Simulation summary

InB2P3 [P3m1]
functional: PET-MAD-S 1.6 (machine-learned potential)
formation energy per atom: -0.09 eV/atom

1T-PtSe2 [P-3m1], (0001) biaxial strain, ε = +3%
functional: LDA
near-Fermi-level density of states (DOS, window half-width ≈ 0.2 eV): 0.250 states/eV per atom
E(ε) − E(0): 22.11 meV atom⁻¹
mean in-plane stress σ_∥ (positive = tensile): 6.048 GPa

WMoCSi [P3m1], (0001) biaxial strain, ε = -2%
functional: GGA-PBEsol
near-Fermi-level density of states (DOS, window half-width ≈ 0.2 eV): 0.423 states/eV per atom
average electron speed at the Fermi level: 4.183 10⁵ m/s
E(ε) − E(0): 16.95 meV atom⁻¹
mean in-plane stress σ_∥ (positive = tensile): -10.38 GPa

B2 NiMn
functional: MACE-MPA-0 (machine-learned potential)
bulk modulus B: 159 GPa

ZrCl4 [P2/c], -3% strain along the [100] axis, no transverse cell relaxation
functional: PBE+D3(BJ)
average distance from each atom to its closest neighbor: 2.392 Å
shortest Cl–X distance (X in the first shell): 2.323 Å
maximum first-shell Cl–neighbour separation r_max: 2.677 Å

Sc2GaAlO6 [R3]
functional: SevenNet-0 (machine-learned potential)
average volume per atom: 10.5 Å³/atom

LuSc3Ga2Al2O12 [R3], +2.4% uniaxial strain parallel to [0001]
functional: r2SCANh
remark: doubtful: it includes the strain energy of another functional's geometry
E(ε) − E(0): 10.06 meV atom⁻¹

Zn3STe2 [C222], (001) plane strained biaxially by +2.4%, remaining dimensions unchanged
functional: HSE06@PBE
calculated direct band gap: 1.864 eV

SnSiO4 [Cmmm], at 4 GPa
functional: rigid-ion Morse (force field)
average volume per atom: 9.9 Å³/atom

SbTaO4 [Pmn21]
functional: GGA-PBEsol
cell parameter a: 3.164 Å
b-axis length: 11.20 Å
c lattice constant: 4.632 Å
D_calc: 7.417 g/cm3
average distance from each atom to its closest neighbor: 1.991 Å
lab value: SbTaO4 (stibiotantalite, Pna21): density = 7.46 g/cm³

LiNiSSe [P3m1]
functional: GGA-PBEsol
near-Fermi-level density of states (DOS, window half-width ≈ 0.4 eV): 0.591 states/eV per atom

AgCrZrS4 [P2/m]
functional: GGA-PBEsol
average volume per atom: 19.4 Å³/atom